Al(IO3)3 (space group P63), (10-10) surface, ending in O over O, I and O | r2SCAN meta-GGA | perpendicular relaxation of the outermost oxygen atoms away from the slab's central plane: 0.34 Å
orthorhombic manganese(II) tetraborate (MnB4O7) (space group Cmcm), (100) facet, outermost layer O, subsurface B | r2SCAN+U | perpendicular relaxation of the outermost oxygen atoms away from the slab's central plane: 0.05 Å
monoclinic PdTe5(100) surface (space group P2/m), outermost layer Te, subsurface Te and PdTe | r2SCAN+rVV10 | perpendicular relaxation of the outermost tellurium atoms away from the slab's central plane: 0.08 Å
CaScO(AsO4) (space group C2/c), (11-2) surface, ending in O over O and O | r2SCAN meta-GGA | perpendicular relaxation of the outermost oxygen atoms away from the slab's central plane: -0.50 Å
hexagonal CsV3O6(SeO3)2(10-10) surface (space group P6_3), outermost layer O, subsurface a half-occupied layer of O, a half-occupied layer of O and CsVSe | r2SCAN meta-GGA | perpendicular relaxation of the outermost oxygen atoms away from the slab's central plane: 0.03 Å
orthorhombic potassium pentafluoroantimonate (K2SbF5) (space group Cmcm), (130) facet, outermost layer 2 F, subsurface KSb | r2SCAN meta-GGA | perpendicular relaxation of the outermost fluorine atoms away from the slab's central plane: -0.23 Å
monoclinic La3ONSe2(001) surface (space group C2/m), outermost layer Se, subsurface La | r2SCAN meta-GGA | perpendicular relaxation of the outermost selenium atoms away from the slab's central plane: -0.70 Å
β-diplatinum silicide(10-10) surface, outermost layer Pt, subsurface Si | r2SCAN meta-GGA | perpendicular relaxation of the outermost platinum atoms away from the slab's central plane: -0.15 Å
A15 Nb3Ga(211) surface (space group Pm-3n), outermost layer Nb, subsurface NbGa | r2SCAN meta-GGA | perpendicular relaxation of the outermost niobium atoms away from the slab's central plane: -0.27 Å
orthorhombic SrHgGeSe4(110) surface (space group Ama2), outermost layer 2 Se, subsurface 2 Se and Hg | r2SCAN+rVV10 | perpendicular relaxation of the outermost selenium atoms away from the slab's central plane: 0.10 Å
orthorhombic YIrGa(001) surface (space group Pnma), outermost layer Y, subsurface Ir | r2SCAN meta-GGA | perpendicular relaxation of the outermost yttrium atoms away from the slab's central plane: -0.11 Å
tetragonal Cd2TeS(001) surface (space group I-42d), outermost layer a half-occupied layer of Cd, subsurface TeS | r2SCAN+rVV10 | perpendicular relaxation of the outermost cadmium atoms away from the slab's central plane: -1.33 Å
orthorhombic NbSn2(010) surface (space group Fddd), outermost layer Sn, subsurface Nb2Sn2 | r2SCAN meta-GGA | perpendicular relaxation of the outermost tin atoms away from the slab's central plane: -0.26 Å
tetragonal zinc orthosilicate (Zn2SiO4) (space group I-42m), (100) facet, outermost layer 2 O, subsurface Zn2Si | r2SCAN meta-GGA | perpendicular relaxation of the outermost oxygen atoms away from the slab's central plane: 0.03 Å
CaPdF6 (space group R-3), (01-12) surface, ending in F over 2 F | r2SCAN meta-GGA | perpendicular relaxation of the outermost fluorine atoms away from the slab's central plane: 0.01 Å
cubic MgHfRhIr(110) surface (space group F-43m), outermost layer MgHfRhIr, subsurface MgHfRhIr | r2SCAN meta-GGA | perpendicular relaxation of the outermost magnesium atoms away from the slab's central plane: 0.32 Å | perpendicular relaxation of the outermost hafnium atoms away from the slab's central plane: -0.07 Å | perpendicular relaxation of the outermost rhodium atoms away from the slab's central plane: -0.11 Å | perpendicular relaxation of the outermost iridium atoms away from the slab's central plane: -0.11 Å
MnPSe3 (space group R-3), (01-12) surface, ending in P over 2 Se | r2SCAN+rVV10 | perpendicular relaxation of the outermost phosphorus atoms away from the slab's central plane: 0.33 Å
fluorite plutonia(110) surface, outermost layer PuO2, subsurface PuO2 | r2SCAN meta-GGA | perpendicular relaxation of the outermost plutonium atoms away from the slab's central plane: -0.16 Å | perpendicular relaxation of the outermost oxygen atoms away from the slab's central plane: -0.06 Å
trigonal CaZn2Sb2(10-11) surface (space group P-3m1), outermost layer Zn, subsurface Sb | r2SCAN+rVV10 | perpendicular relaxation of the outermost zinc atoms away from the slab's central plane: -0.69 Å
trigonal Ti6In2N(10-11) surface (space group P-3m1), outermost layer 2 Ti, subsurface In | r2SCAN meta-GGA | perpendicular relaxation of the outermost titanium atoms away from the slab's central plane: -0.14 Å
triclinic Ga7AlO12(010) surface (space group P-1), outermost layer O, subsurface Ga, O, Ga, 2 O, Ga, O, Ga, O, O and Al | r2SCAN meta-GGA | perpendicular relaxation of the outermost oxygen atoms away from the slab's central plane: 0.14 Å
Rb3Au7 (space group Cmmm), (110) surface, ending in half a plane of RbAu over Rb | r2SCAN meta-GGA | perpendicular relaxation of the outermost rubidium atoms away from the slab's central plane: 0.06 Å | perpendicular relaxation of the outermost gold atoms away from the slab's central plane: -0.12 Å
η′-Cu6Sn5(510) surface, outermost layer CuSn3, subsurface 2 Sn | r2SCAN meta-GGA | perpendicular relaxation of the outermost copper atoms away from the slab's central plane: -0.23 Å | perpendicular relaxation of the outermost tin atoms away from the slab's central plane: 0.01 Å
monoclinic Cs4PbO3(100) surface (space group P2_1), outermost layer Cs, subsurface Cs and O | r2SCAN+rVV10 | perpendicular relaxation of the outermost cesium atoms away from the slab's central plane: -0.14 Å
chalcopyrite MgSnSb2(001) surface, outermost layer a half-occupied layer of Sb, subsurface MgSn | r2SCAN+rVV10 | perpendicular relaxation of the outermost antimony atoms away from the slab's central plane: 0.15 Å
monoclinic Y2Rh2In3(001) surface (space group C2/m), outermost layer In, subsurface Y | r2SCAN meta-GGA | perpendicular relaxation of the outermost indium atoms away from the slab's central plane: -0.16 Å
orthorhombic strontium trisulfide (SrS3) (space group Aea2), (010) facet, outermost layer S, subsurface SrS | r2SCAN+rVV10 | perpendicular relaxation of the outermost sulfur atoms away from the slab's central plane: 0.06 Å
CsSnI3 (space group P4/mbm), (001) surface, ending in half a plane of SnI2 over CsI | r2SCAN+rVV10 | perpendicular relaxation of the outermost tin atoms away from the slab's central plane: -0.11 Å
hexagonal Mn3Fe2Si3(10-11) surface (space group P6_3/mcm), outermost layer Mn, subsurface FeSi | r2SCAN meta-GGA | perpendicular relaxation of the outermost manganese atoms away from the slab's central plane: -0.10 Å
trigonal diiron silicide (Fe2Si) (space group P-3m1), (11-20) facet, outermost layer Fe2Si, subsurface Fe2Si | r2SCAN meta-GGA | perpendicular relaxation of the outermost silicon atoms away from the slab's central plane: 0.10 Å
monoclinic CaAg2IrF8(10-1) surface (space group P2/m), outermost layer 2 F, subsurface F | r2SCAN meta-GGA | perpendicular relaxation of the outermost fluorine atoms away from the slab's central plane: 0.09 Å
ScCo2Si2 (space group I4/mmm), (101) surface, ending in half a plane of Sc over Co | r2SCAN meta-GGA | perpendicular relaxation of the outermost scandium atoms away from the slab's central plane: -0.32 Å